{"formula": "BaAgSn", "sg": "P4/nmm", "xc": "PBEsol+SOC", "average volume per atom [A^3/atom]": 30.2}
{"formula": "monoclinic Zn2ZrTiSn2O10", "sg": "Cm", "xc": "DFT-PBEsol", "average volume per atom [A^3/atom]": 12.8}
{"formula": "monoclinic Cu2Ag3", "sg": "C2/m", "xc": "MACE-MPA-0 (machine-learned potential)", "average volume per atom [A^3/atom]": 15.7}
{"formula": "Zn2Al3GaSe8", "sg": "R-3m", "xc": "GAM", "average volume per atom [A^3/atom]": 22.9}